Calculated properties

clean (111) facet of Cu, reaction [C3H7O]* + Ru(EtCp)2 → EtCp* + [C3H7O]Ru(EtCp) (Ru(EtCp)2 = bis(ethylcyclopentadienyl)ruthenium) at a full inhibitor layer of isopropanol (bound by iPrOH → C3H7O* + ½ H2; 3.4 per nm²), cell footprint 1.48 nm², gas pressure set to 10 Pa
functional: transition-state theory on r²SCAN+rVV10
remark: not checked against measurements; a lower path may exist; an inhibitor lifts off the surface, over an unknown barrier; from a constrained structure, not a true saddle; includes a rearrangement of the surface; the products lie above the transition state; the top may be a constrained point on the way into the layer; with estimated vibrations
log10 of the net rate per site in s⁻¹ at 150 °C, ignoring competing reactions: -26.3
log10 of the net rate per site in s⁻¹ at 250 °C, ignoring competing reactions: -20.6
log10 of the net rate per site in s⁻¹ at 350 °C, ignoring competing reactions: -16.8

amorphous HfO2 with 6.7×10¹⁴ OH/cm², reaction [C6H6N]* + HfCp(OMe)3 → OMe* + [C6H6N]Hf(C5H5)(OMe)2 (HfCp(OMe)3 = (cyclopentadienyl)trimethoxohafnium) at a full inhibitor layer of aniline (bound by aniline + OH* → C6H6N* + H2O; 4.2 per nm²), less one molecule per cell,, A = 1.19 nm² per cell
functional: ωB97M-V//r²SCAN+rVV10
remark: not checked against measurements; in the adsorbed product the ligand only bridges to the surface; one patch of a glass that a learned potential made
final-state energy with products adsorbed, relative to reactants at infinite separation: -0.95 eV

F-terminated amorphous SiO2 (4.1 F nm⁻²), (1-ethyl-1,4-cyclohexadiene)(ethylbenzene)ruthenium adsorbed, A = 1.45 nm² per cell
functional: transition-state theory on HSE06-D3(BJ)//r²SCAN+rVV10
remark: not checked against measurements; crowded by its periodic images; one patch of a glass that a learned potential made; the slab has a lower form
Arrhenius activation energy of molecular desorption at 250 °C: 0.85 eV
log10 of the molecular desorption rate constant in s⁻¹ at 150 °C: 8.0
log10 of the molecular desorption rate constant in s⁻¹ at 250 °C: 10.0
log10 of the molecular desorption rate constant in s⁻¹ at 350 °C: 11.3
log10 of the molecular desorption rate constant in s⁻¹ at 450 °C: 12.2

TiN(100) (clean surface), reaction [C11H19O2]* + Mo(CO)6 → [C11H19O2]Mo(CO)5* + CO at a full inhibitor layer of 2,2,6,6-tetramethyl-3,5-heptanedione (enol) (bound by Hthd → C11H19O2* + ½ H2; 1.7 per nm²), cell footprint 1.78 nm², gas pressure set to 10 Pa
functional: transition-state theory on r²SCAN+rVV10
remark: not checked against measurements; from a constrained structure, not a true saddle; its electronic state is in doubt; with estimated vibrations
log10 of the net rate per site in s⁻¹ at 150 °C, ignoring competing reactions: -22.1
log10 of the net rate per site in s⁻¹ at 250 °C, ignoring competing reactions: -18.3
log10 of the net rate per site in s⁻¹ at 350 °C, ignoring competing reactions: -15.6

clean (110) facet of W, trimethylaluminium adsorbed on a full inhibitor layer of butanethiol (bound by BuSH → C4H9S* + ½ H2; 6.1 per nm²), less one molecule per cell,, A = 1.48 nm² per cell
functional: r²SCAN+rVV10
remark: the reference layer relaxed to a lower form
d_min(Al_molecule–H_inhibitor): 2.41 Å
height of the precursor's Al relative to the undisturbed layer's topmost non-H atom: 1.7 Å
net QTAIM (Bader) charge of the adsorbed species: 0.01 e

bare Ru(0001), H2O adsorbed on a full inhibitor layer of butyl(dimethylamino)dimethylsilane (bound by SiMe2(nBu)(NMe2) → SiC8H20N* + ½ H2; 1.9 per nm²), 1.57 nm² cell
functional: transition-state theory on optB88-vdW//r²SCAN+rVV10
remark: r2SCAN+rVV10 missed its lab check on layers' densities and losses
log10 of the molecular desorption rate constant in s⁻¹ at 150 °C: 12.9

amorphous Al2O3 with 7.2 OH per nm², reaction MoCl5 → MoCl4* + Cl* at a full inhibitor layer of 1,2-ethanedithiol (bound by ethanedithiol + OH* → C2H5S2* + H2O; 2.7 per nm²), 1.11 nm² cell
functional: HSE06-D3(BJ)//r²SCAN+rVV10
remark: not checked against measurements; from a constrained structure, not a true saddle; its electronic state is in doubt; one patch of a glass that a learned potential made; the slab has a lower form
transition-state level, with the zero of energy at the separated reactants: -0.19 eV
activation barrier from the adsorbed state: 1.30 eV
change in transition-state energy due to the inhibitor (inhibited − uninhibited, most favorable site on each): 1.77 eV

O-MoOF3*-bearing amorphous WO3 surface (4.1 OH per nm², representing native WOx) formed by O-H* + MoOF4 → O-MoOF3* + HF, reaction MoOF3* + H2 → MoHOF2* + HF, cell footprint 1.46 nm², gas pressure set to 10 Pa
functional: transition-state theory on r²SCAN+rVV10
remark: not checked against measurements; one patch of a glass that a learned potential made; the precursor's own reaction is doubtful
Arrhenius activation energy of the reaction from the adsorbed state at 250 °C: 1.37 eV
log10(A / s⁻¹) for the reaction from the adsorbed state at 250 °C: 10.2
log10 of the forward rate constant from the adsorbed state (s⁻¹) at 250 °C: -3.0
log10 of the reverse rate constant in s⁻¹ at 250 °C: 11.8
Arrhenius activation energy for desorption of the gaseous product at 250 °C: 0.43 eV
log10 A (s⁻¹) for desorption of the gaseous product at 250 °C: 15.1